DFT results

According to DFT-r2SCAN, Cs2PtC2 in P-3m1 has an electronic permittivity of 6.27, an ionic permittivity of 7.23, a refractive index of 2.50, a birefringence of 1.482, a reflectance below the gap of 0.184 and an electronic polarisability of 22.3 Å³ per formula unit. According to DFT-HSE06, ZnRuTaO6 in No. 102 has an electronic permittivity of 6.63, a refractive index of 2.57, a birefringence of 0.086, a reflectance below the gap of 0.194 and an electronic polarisability of 15.5 Å³ per formula unit. According to DFT-HSE06, SrSnO3 in No. 148 has an electronic permittivity of 3.41, a refractive index of 1.85, a birefringence of 0.077, a reflectance below the gap of 0.089 and an electronic polarisability of 7.82 Å³ per formula unit. At the DFT-HSE06 level, Y3WO7 in No. 20 shows an electronic permittivity of 4.20, a refractive index of 2.05, a birefringence of 0.039, a reflectance below the gap of 0.118 and an electronic polarisability of 17.7 Å³ per formula unit.